When YNi2Al2 (I4/mmm) is calculated with r2SCAN, the electric field gradient V_zz at Y is 2.63 ×10²¹ V/m² and the η of the EFG at Y is 0.00.

We ran r2SCAN on Ni6ZnAl3 (P21/m, no. 11) and found that its electric field gradient V_zz at Zn is 0.82 ×10²¹ V/m², its η of the EFG at Zn is 0.98, its abs(C_Q) for Zn is 2.41 MHz and its maximum zinc nuclear quadrupole resonance (NQR) frequency is 0.640 MHz.